Formula, Space group, Case, Theory, Calculated band gap [eV]
HgCaO2, R-3m, uniaxially strained by +4.5% along [11-20], HSE06 hybrid DFT, 3.83
Ti2GaGe3, Amm2, "+2.4% biaxial strain in the (001) plane, other dimensions held", DFT (PBEsol), 0.00